First-principles data

monoclinic ordered In<sub>0.25</sub>Ga<sub>0.75</sub>P (Cm, #8) by revPBE -> atomic volume 23 Å3/atom
monoclinic ordered PbS<sub>0.5</sub>Se<sub>0.25</sub>Te<sub>0.25</sub> (Pm, #6) by rev-vdW-DF2 -> a 4.395 Å, unit-cell edge length b 4.355 Å, c lattice constant 12.40 Å, mass per unit volume 7.695 g/cm³, average nearest-neighbour interatomic distance 2.942 Å, β (conventional cell) 90.57 °
ScTeCl, sheet, -1% uniaxial strain along a shortest lattice vector by DFT-PBEsol -> electron effective mass m* 0.89 m₀
monoclinic ordered HgTe<sub>0.25</sub>Se<sub>0.25</sub>S<sub>0.5</sub> (Cm, #8) by MS2 -> atomic volume 29 Å3/atom
hexagonal Ga<sub>2</sub>CO (P-6m2, #187) by MACE-MPA-0 (machine-learned potential) -> shear modulus (VRH average) 53.60 GPa, VRH Young's modulus 145.0 GPa, second-order elastic constant C<sub>11</sub> 222.6 GPa, second-order elastic constant C<sub>12</sub> 143.6 GPa, second-order elastic constant C<sub>13</sub> 132.7 GPa, second-order elastic constant C<sub>33</sub> 210.1 GPa
monoclinic Hf<sub>4</sub>CN<sub>3</sub> (C2/m, #12), relaxed from C2/m polymorph 1 by DFT-PBE -> near-Fermi-level density of states (DOS, window half-width ≈ 0.4 eV) 0.255 states/eV per atom
tetragonal SnTiPb<sub>2</sub>O<sub>6</sub> (P4/mmm, #123), pressurized to 2.5 GPa by DFT-PBE -> atomic volume 13 Å3/atom
Ti3TaSi2Ge2 (Pmmm) by TPSS -> near-Fermi-level density of states (DOS, window half-width ≈ 0.2 eV) 0.596 states/eV per atom
orthorhombic Al<sub>4</sub>AgNi<sub>3</sub> (Cmmm, #65), +1.5% isotropic strain within the (001) plane by CHGNet 0.3.0 (machine-learned potential) -> atomic volume 13 Å3/atom
tetragonal ordered SrHf<sub>0.5</sub>Ti<sub>0.5</sub>O<sub>3</sub> (I4/m, #87), -1.5% isotropic strain within the (001) plane by MACE-MPA-0 (machine-learned potential) -> atomic volume 13 Å3/atom
tetragonal B<sub>12</sub>PbSn (P4/mmm, #123) by MACE-MPA-0 (machine-learned potential) -> atomic volume 10 Å3/atom
Cs2CdSeSO6 (R3m), at 1.5 GPa by DFT-r2SCAN -> electron effective mass m* 0.68 m₀
tetragonal CdAgHf<sub>2</sub> (P4mm, #99) by DFT-PBE -> wavenumber of the lowest-lying optical phonon at the Brillouin zone centre (negative if imaginary) 81.22 1/cm
rhombohedral ordered LiTa<sub>0.5</sub>Nb<sub>0.5</sub>O<sub>3</sub> (R3, #146) by DFT-PBE -> calculated band gap 3.5 eV
monoclinic MoVNbO<sub>8</sub> (Cm, #8), +2% strain applied along the [001] axis by PET-OMat-S (machine-learned potential) -> strain-induced change in total energy 1.075 meV atom⁻¹, uniaxial stress (+ tensile, − compressive) 1.150 GPa
orthorhombic Ni<sub>3</sub>CoO<sub>4</sub> (Cmmm, #65), +3% strain applied along the [001] axis by DFT-PBE -> calculated band gap 0.0 eV
rhombohedral ordered Sc<sub>0.75</sub>Al<sub>0.25</sub>N (R-3m, #166), -0.75% isotropic strain within the (10-10) plane by DFT-PBEsol -> atomic volume 10 Å3/atom
α-lithium aluminum oxide (R-3m, #166), -1% isotropic strain within the (0001) plane by rigid-ion Morse (force field) (remark: without LO-TO splitting) -> maximum zone-center phonon frequency (no LO-TO splitting) 860 1/cm
hexagonal TiCaN<sub>2</sub> (P-6m2, #187) by DFT-r2SCAN (remark: doubtful) -> near-Fermi-level density of states (DOS, window half-width ≈ 0.2 eV) 0.026 states/eV per atom
ZrSnS2Se2 (P3m1) by DFT (LDA) -> ΔH<sub>f</sub> -1.0 eV atom⁻¹
trigonal PbGe (P-3m1, #164) by DFT-PBE (remark: without LO-TO splitting) -> maximum zone-center phonon frequency (no LO-TO splitting) 254 1/cm
simple cubic silicon by DFT-r2SCAN -> near-Fermi-level density of states (DOS, window half-width ≈ 0.2 eV) 0.400 states/eV per atom, mean Fermi speed 13.73 10⁵ m/s
InBiSe<sub>3</sub>, 2D form by MACE-MPA-0 (machine-learned potential) (remark: without LO-TO splitting) -> maximum zone-center phonon frequency (no LO-TO splitting) 217 1/cm
cubic Ni<sub>3</sub>Ga (Pm-3m, #221) by DFT-PBEsol -> magnetization M 0.2 μ_B/atom; vs observed: Ni3Ga (Pm-3m): saturation moment per atom = 0.122 μB (doped with 1 at.% Fe; printed per Fe atom, magnetization)